Calculated properties

Task: estimate the transition-state theory on optB88-vdW//r2SCAN+rVV10 result for the reaction OH* + CF3C2H4SH → C3H4F3S* + H2O on a-Al2O3 with a surface OH coverage of 7.2 per nm² (1.11 nm² cell, gas at 10 Pa) (remark: r2SCAN+rVV10 missed its lab check on sticking probabilities; a lower path may exist; one patch of a glass that a learned potential made; the slab has a lower form).
Answer: activation energy for reaction out of the adsorbed state from the Arrhenius equation at 250 °C 0.97 eV, log10 k_fwd (k_fwd in s⁻¹, adsorbed reactant) at 250 °C 2.7, log10 kr (reverse reaction, kr in s⁻¹) at 250 °C 3.8 and log10 of the fraction of impinging molecules that react at 250 °C -6.3

Q: What does transition-state theory on r2SCAN+rVV10 give for the reaction O-H* + HfCl4 → O-HfCl3* + HCl on a-Si2N2O surface with 1.7 NH2 nm⁻², 3.4 OH nm⁻² and 3.4 NH nm⁻² (1.18 nm² cell, gas at 10 Pa) (remark: this method missed its lab check on sticking probabilities; includes a surface proton's move; its edge-sharing tetrahedra may be unusually reactive; one patch of a glass that a learned potential made; the saddle may be that of another motion; the slab has a lower form)?
A: The activation energy for reaction out of the adsorbed state from the Arrhenius equation at 250 °C is 0.94 eV, the log10 of the attempt frequency for reaction from the adsorbed state in s⁻¹ at 250 °C is 12.5 and the log10 k_fwd (k_fwd in s⁻¹, adsorbed reactant) at 250 °C is 3.4.

Task: estimate the transition-state theory on r2SCAN+rVV10 result for the reaction ZnEt2 → C4H9Zn* + H* (by C-H scission; ZnEt2 = diethylzinc) at a full inhibitor layer of (dimethylamino)trimethylsilane (bound by SiMe3(NMe2) → SiC5H14N* + ½ H2; 2.0 per nm²) on bare Mo(110) (1.54 nm² cell, gas at 10 Pa) (remark: not checked against measurements; an unconfirmed saddle; the inhibitors move aside, over an unknown barrier; with estimated vibrations).
Answer: activation energy for reaction out of the adsorbed state from the Arrhenius equation at 250 °C 0.43 eV, log10 of the attempt frequency for reaction from the adsorbed state in s⁻¹ at 250 °C 13.2, log10 k_fwd (k_fwd in s⁻¹, adsorbed reactant) at 250 °C 9.0 and log10 of the fraction of impinging molecules that react at 250 °C 0.0

Task: estimate the transition-state theory on r2SCAN+rVV10 result for the reaction N-H* + MoCp2H2 → N-MoH2(C5H5)* + CpH (MoCp2H2 = bis(cyclopentadienyl)dihydridomolybdenum) on a-Si3N4 slab terminated by NH2 (4.3 nm⁻²) and NH (4.3 nm⁻²) (1.16 nm² cell, gas at 10 Pa) (remark: this method missed its lab check on sticking probabilities; its edge-sharing tetrahedra may be unusually reactive; one patch of a glass that a learned potential made; the slab has a lower form).
Answer: activation energy for reaction out of the adsorbed state from the Arrhenius equation at 250 °C 2.13 eV, log10 of the attempt frequency for reaction from the adsorbed state in s⁻¹ at 250 °C 11.7, log10 k_fwd (k_fwd in s⁻¹, adsorbed reactant) at 250 °C -8.8, log10 kr (reverse reaction, kr in s⁻¹) at 250 °C 5.8 and log10 of the fraction of impinging molecules that react at 250 °C -18.7

Q: What does transition-state theory on rev-vdW-DF2//r2SCAN+rVV10 give for the reaction [C5H9O2]* + Ru(EtCp)2 → EtCp* + [C5H9O2]Ru(EtCp)* (Ru(EtCp)2 = bis(ethylcyclopentadienyl)ruthenium) at a full inhibitor layer of pivalic acid (bound by tBuCOOH → C5H9O2* + ½ H2; 3.9 per nm²), less one molecule per cell, on bare TiN(100) (1.78 nm² cell, gas at 10 Pa) (remark: not checked against measurements; a lower path may exist; a structure isn't fully relaxed; from a constrained structure, not a true saddle; its electronic state is in doubt; with estimated vibrations)?
A: The activation energy for reaction out of the adsorbed state from the Arrhenius equation at 250 °C is 7.45 eV and the log10 k_fwd (k_fwd in s⁻¹, adsorbed reactant) at 250 °C is -58.3.

Task: estimate the transition-state theory on optB88-vdW//r2SCAN+rVV10 result for the reaction OH* + BuNH2 → C4H10N* + H2O (BuNH2 = butylamine) on a-HfO2 with a surface OH coverage of 6.7 per nm² (1.19 nm² cell, gas at 10 Pa) (remark: r2SCAN+rVV10 missed its lab check on sticking probabilities; one patch of a glass that a learned potential made).
Answer: activation energy for reaction out of the adsorbed state from the Arrhenius equation at 250 °C 1.16 eV, log10 k_fwd (k_fwd in s⁻¹, adsorbed reactant) at 250 °C 1.6, log10 kr (reverse reaction, kr in s⁻¹) at 250 °C 11.3 and log10 of the fraction of impinging molecules that react at 250 °C -5.4

Q: What does transition-state theory on r2SCAN+rVV10 give for the reaction [C2H3O2]* + Mo(PhEt)2 → [C2H3O2]Mo(PhEt)* + PhEt (Mo(PhEt)2 = bis(ethylbenzene)molybdenum) at a full inhibitor layer of acetic acid (bound by AcOH → C2H3O2* + ½ H2; 7.4 per nm²) on bare W(110) slab (1.48 nm² cell, gas at 10 Pa) (remark: not checked against measurements; from a constrained structure, not a true saddle; with estimated vibrations)?
A: The activation energy for reaction out of the adsorbed state from the Arrhenius equation at 250 °C is 1.79 eV, the log10 of the attempt frequency for reaction from the adsorbed state in s⁻¹ at 250 °C is 11.6, the log10 k_fwd (k_fwd in s⁻¹, adsorbed reactant) at 250 °C is -5.6, the log10 kr (reverse reaction, kr in s⁻¹) at 250 °C is 12.0 and the log10 of the fraction of impinging molecules that react at 250 °C is -17.8.

Q: What does transition-state theory on ωB97M-V//r2SCAN+rVV10 give for the reaction O-H* + Ru(EtCp)2 → O-Ru(EtCp)* + EtCpH (Ru(EtCp)2 = bis(ethylcyclopentadienyl)ruthenium) at a full inhibitor layer of bis(dimethylamino)dimethylsilane (bound by SiMe2(NMe2)2 + H* → SiC4H12N* + C2H7N; 2.1 per nm²) on a-SiO2 with a surface OH coverage of 4.1 per nm² (1.45 nm² cell, gas at 10 Pa) (remark: not checked against measurements; one patch of a glass that a learned potential made; the slab has a lower form; with estimated vibrations)?
A: The activation energy for reaction out of the adsorbed state from the Arrhenius equation at 250 °C is 3.20 eV, the log10 k_fwd (k_fwd in s⁻¹, adsorbed reactant) at 250 °C is -19.8, the log10 kr (reverse reaction, kr in s⁻¹) at 250 °C is 6.6, the Ea for desorption of the gaseous product (Arrhenius, 250 °C) is 0.52 eV, the log10 of the desorption rate constant of the gaseous product in s⁻¹ at 250 °C is 12.7 and the log10 of the fraction of impinging molecules that react at 250 °C is -30.3.

Task: estimate the transition-state theory on optB88-vdW//r2SCAN+rVV10 result for the reaction MoCl4* + H2 → MoHCl3* + HCl on amorphous TiO2 with 4.1 OH/nm², functionalized by O-H* + MoCl5 → O-MoCl4* + HCl (1.46 nm² cell, gas at 10 Pa) (remark: not checked against measurements; one patch of a glass that a learned potential made).
Answer: activation energy for reaction out of the adsorbed state from the Arrhenius equation at 250 °C 1.25 eV, log10 k_fwd (k_fwd in s⁻¹, adsorbed reactant) at 250 °C -0.1, log10 kr (reverse reaction, kr in s⁻¹) at 250 °C 12.6, Ea for desorption of the gaseous product (Arrhenius, 250 °C) 0.52 eV, log10 of the desorption rate constant of the gaseous product in s⁻¹ at 250 °C 10.5 and log10 of the fraction of impinging molecules that react at 250 °C -15.3

Q: What does transition-state theory on optB88-vdW//r2SCAN+rVV10 give for the reaction RuO4 → RuO4* (between the inhibitors) at a full inhibitor layer of 1,2,4-triazole (bound by triazole → C2H2N3* + ½ H2; 5.4 per nm²) on bare Cu(111) (1.48 nm² cell, gas at 10 Pa) (remark: not checked against measurements; from a constrained structure, not a true saddle; the inhibitors move aside, over an unknown barrier; the top may be a constrained point on the way into the layer; with estimated vibrations)?
A: The activation energy for reaction out of the adsorbed state from the Arrhenius equation at 250 °C is 0.42 eV, the log10 k_fwd (k_fwd in s⁻¹, adsorbed reactant) at 250 °C is 8.0 and the log10 of the fraction of impinging molecules that react at 250 °C is -3.9.

Q: What does transition-state theory on ωB97M-V//r2SCAN+rVV10 give for the reaction Ru(tmm)(CO)3 → Ru(tmm)(CO)2* + CO (Ru(tmm)(CO)3 = tricarbonyl(trimethylenemethane)ruthenium) at a full inhibitor layer of (dimethylamino)trimethylsilane (bound by SiMe3(NMe2) + H* → SiC3H9* + C2H7N; 3.0 per nm²) on hydroxylated monoclinic ZrO2(-111) with 4.5 bridging OH nm⁻² (1.33 nm² cell, gas at 10 Pa) (remark: not checked against measurements; from a constrained structure, not a true saddle; with estimated vibrations)?
A: The activation energy for reaction out of the adsorbed state from the Arrhenius equation at 250 °C is 3.67 eV, the log10 k_fwd (k_fwd in s⁻¹, adsorbed reactant) at 250 °C is -22.4 and the log10 of the fraction of impinging molecules that react at 250 °C is -36.2.

Q: What does transition-state theory on r2SCAN+rVV10 give for the reaction Ru(EtCp)2 → C14H17Ru* + H* (by C-H scission; Ru(EtCp)2 = bis(ethylcyclopentadienyl)ruthenium) at a full inhibitor layer of diethyl disulfide (bound by Et2S2 → 2 C2H5S*; 2.5 per nm²), less one molecule per cell, on bare Ru(0001) slab (1.57 nm² cell, gas at 10 Pa) (remark: not checked against measurements; with estimated vibrations)?
A: The activation energy for reaction out of the adsorbed state from the Arrhenius equation at 250 °C is 0.21 eV, the log10 of the attempt frequency for reaction from the adsorbed state in s⁻¹ at 250 °C is 12.8, the log10 k_fwd (k_fwd in s⁻¹, adsorbed reactant) at 250 °C is 10.8, the log10 kr (reverse reaction, kr in s⁻¹) at 250 °C is 4.7 and the log10 of the fraction of impinging molecules that react at 250 °C is 0.0.

Q: What does transition-state theory on optB88-vdW//r2SCAN+rVV10 give for the reaction O-H* + Ru(dmpd)2 → O-Ru(dmpd)* + Hdmpd (Ru(dmpd)2 = bis(2,4-dimethylpentadienyl)ruthenium) on Cu2O(100) with 5.6 bridging OH per nm² (a model of copper's native oxide) (1.43 nm² cell, gas at 10 Pa) (remark: r2SCAN+rVV10 missed its lab check on sticking probabilities; the saddle may be that of another motion)?
A: The activation energy for reaction out of the adsorbed state from the Arrhenius equation at 250 °C is 1.03 eV, the log10 k_fwd (k_fwd in s⁻¹, adsorbed reactant) at 250 °C is 3.2, the log10 kr (reverse reaction, kr in s⁻¹) at 250 °C is 7.9 and the log10 of the fraction of impinging molecules that react at 250 °C is -5.9.

Task: estimate the transition-state theory on HSE06-D3(BJ)//r2SCAN+rVV10 result for the reaction O-[C3H9Si]* + Ru(EtCp)2 → O-Ru(EtCp)* + [C3H9Si]EtCp (Ru(EtCp)2 = bis(ethylcyclopentadienyl)ruthenium) at a full inhibitor layer of (dimethylamino)trimethylsilane (bound by SiMe3(NMe2) + H* → SiC3H9* + C2H7N; 3.4 per nm²) on Si(100)-(2×1):OH,H (one pair per dimer, OH confined to one side of the dimer row) (1.18 nm² cell, gas at 10 Pa) (remark: not checked against measurements; crowded by its periodic images; from a constrained structure, not a true saddle; with estimated vibrations).
Answer: activation energy for reaction out of the adsorbed state from the Arrhenius equation at 250 °C 6.92 eV and log10 k_fwd (k_fwd in s⁻¹, adsorbed reactant) at 250 °C -55.5

Q: What does transition-state theory on r2SCAN+rVV10 give for the reaction Mo(cht)(CO)3 → Mo(cht)(CO)2* + CO (Mo(cht)(CO)3 = tricarbonyl(cycloheptatriene)molybdenum) on a-Ta2O5 with a surface OH coverage of 4.7 per nm² (1.27 nm² cell, gas at 10 Pa) (remark: this method missed its lab check on sticking probabilities; one patch of a glass that a learned potential made; other bonds change too; the slab has a lower form)?
A: The activation energy for reaction out of the adsorbed state from the Arrhenius equation at 250 °C is 1.54 eV, the log10 of the attempt frequency for reaction from the adsorbed state in s⁻¹ at 250 °C is 12.1, the log10 k_fwd (k_fwd in s⁻¹, adsorbed reactant) at 250 °C is -2.7, the log10 kr (reverse reaction, kr in s⁻¹) at 250 °C is 5.6 and the log10 of the fraction of impinging molecules that react at 250 °C is -8.9.

Q: What does transition-state theory on rev-vdW-DF2//r2SCAN+rVV10 give for the reaction CoCp2 → C10H9Co* + H* (by C-H scission; CoCp2 = bis(cyclopentadienyl)cobalt) at a full inhibitor layer of acetylacetone (enol) (bound by Hacac → C5H7O2* + ½ H2; 2.7 per nm²) on bare Co(0001) slab (1.47 nm² cell, gas at 10 Pa) (remark: not checked against measurements; the inhibitors move aside, over an unknown barrier; with estimated vibrations)?
A: The activation energy for reaction out of the adsorbed state from the Arrhenius equation at 250 °C is 2.34 eV, the log10 k_fwd (k_fwd in s⁻¹, adsorbed reactant) at 250 °C is -11.4 and the log10 of the fraction of impinging molecules that react at 250 °C is -23.3.